## B2 WMo
PET-MAD-S 1.6 (machine-learned potential) results
heat of formation: 0.0 eV atom⁻¹

## LiGaF4 (R-3m)
PBE results
volume: 11 Å^3/atom

## Li4Cd2SnGeS8 (Pm), at 2 GPa
PBE0@PBE results
computed minimum direct band gap: 3.994 eV

## FeCo3 (P-6m2)
PBE results
density of states within about 0.4 eV of the Fermi energy: 1.098 states/eV per atom
spin polarization near the Fermi level: -57.79 %
largest on-site spin moment: 2.475 μ_B

## CuAu-ordered Ga2AsSb (P-4m2), +2.4% biaxial strain in the (001) plane, other dimensions held
r2SCAN+SOC results
E_strain: 11.96 meV per atom
average in-plane normal stress (+ tensile, − compressive): 2.938 GPa

## Mg2CdAsP (#25), uniaxially strained by -2.4% along [010]
PBEsol results
volume: 20 Å^3/atom

## SrAl2HfO6 (R32)
PBEsol results
heat of formation: -3.1 eV atom⁻¹

## 3C-SiC (F-43m)
PBE+D3(BJ) results
computed energy band gap: 1.4 eV
measured: band gap = 2.36 eV (3C, approximate)

## BaSnO2S (#123), at a pressure of 6 GPa
SevenNet-l3i5 (machine-learned potential) results
volume: 17 Å^3/atom

## Ga5AlN6 (P31m), +1.5% biaxial strain in the (0001) plane, other dimensions held
PBE results
mean nearest-neighbor separation: 1.959 Å
distance from nitrogen to the closest atom in its first coordination shell: 1.920 Å
d_max from N to its first coordination shell: 1.998 Å

## GaBNAs (P3m1), on the lattice of GaBNP
PBEsol results
mean nearest-neighbor separation: 1.761 Å
mean distance d_avg of the 3 nearest atoms from the As site: 2.003 Å

## BiScSeTe2, two-dimensional crystal, ε = +4.8% along the shortest lattice translation, zero transverse strain
PBEsol results
computed minimum direct band gap: 0.828 eV